| crystal | symmetry | system | functional | remark | magnetic moment [μB/atom] |
|---|---|---|---|---|---|
| wolframite-type nickel molybdate | - | under uniaxial strain of +0.8% in the [010] direction | PBEsol+U | - | 0.33 |
| Ba3V2O3S4 | P63 | - | HSE | - | 0.17 |
| TiMn4In | F-43m | - | MS-B86bl | doubtful | 2.13 |
| TiVO3 (titanium vanadium oxide) | R3c, no. 161 | - | r²SCAN | not the ground state | 0.60 |
| NbRe3S2Se6 | P-6m2, no. 187 | - | DFT-LDA | - | 0.00 |
| Fe2Ga2O5 (iron gallium oxide) | P-3m1, no. 164 | ferromagnetic configuration | DFT-LDA | - | 0.91 |
| NiTaF6 | P4/mmm | P4/mmm order with 33% unlike pairs | HSEsol | - | 0.25 |
| W5Mo4Fe | P4/mmm | - | GGA-PBEsol | - | 0.22 |
| intermetallic MgHf2Ni9 | P4/mmm, no. 123 | +2.4% isotropic strain within the (001) plane | GGA-PBEsol | - | 0.06 |
| intermetallic Pd7Ni | Fm-3m, no. 225 | ferromagnetic configuration | GGA-PBEsol | doubtful | 0.29 |
| Sr3Fe2O4Br2 | I4/mmm, no. 139 | - | GGA-PBEsol | - | 0.58 |
| intermetallic Fe3GaCd2 | P4/mmm, no. 123 | - | r²SCAN | - | 1.36 |
| PuGe3 (plutonium germanide) | Pm-3m, no. 221 | - | SCAN+rVV10 | not the ground state | 1.26 |
| intermetallic Co2NiAl2 | R3m, no. 160 | - | r²SCAN | - | 0.53 |
| Ti2Mn4Al3 | P-3m1 | - | DFT-LDA | - | 0.33 |
| EuCuSCl | P4/nmm, no. 129 | - | GGA-PBEsol | - | 1.74 |
| intermetallic TiPtCo2 | P21/m, no. 11 | - | r²SCAN | - | 0.68 |
| MnFe3Co2 | Pm | - | GGA-PBEsol | - | 2.11 |
| HfZrMoO6 (hafnium zirconium molybdenum oxide) | Cm, no. 8 | - | HSE | - | 0.22 |
| Fe4SnC2Se | P-6m2 | - | LAK | - | 1.00 |
| intermetallic CoPtPd2 | Pmm2, no. 25 | - | HSEsol | - | 0.74 |
| TiNiGe (titanium nickel germanide) | P-6m2, no. 187 | constrained to the TiIrGe lattice | r²SCAN | doubtful | 0.03 |
| gadolinium ditelluride (GdTe2) | P4/nmm, no. 129 | - | GGA-PBEsol | - | 2.31 |
| BaVI4 (barium vanadium iodide) | P2/m, no. 10 | parallel magnetic moments | DFT-LDA | - | 0.50 |
| intermetallic TaMoFe4 | P-3m1, no. 164 | - | TM | doubtful | 0.54 |
| KOsBr6 (potassium osmium bromide) | R-3m, no. 166 | at 1 gigapascals | DFT-LDA | - | 0.28 |
| MnGa4 | Im-3m | +3% shear strain between [110] and [001] | r²SCAN | not the ground state | 0.17 |
| Fe6GaGe (iron gallium germanide) | P-6m2, no. 187 | - | SCAN | - | 1.87 |
| Pb2CoTeO6 | R-3, no. 148 | under uniaxial strain of +3.6% in the [0001] direction | HSE | - | 0.30 |
| KCo2S2 (potassium cobalt sulfide) | I4/mmm, no. 139 | - | r²SCAN | - | 1.00 |
| Sr2CoO3H | Immm, no. 71 | - | r2SCAN+rVV10 | - | 0.22 |
| uranium nitride chloride (UNCl) | P4/nmm, no. 129 | - | LDA+U | - | 0.67 |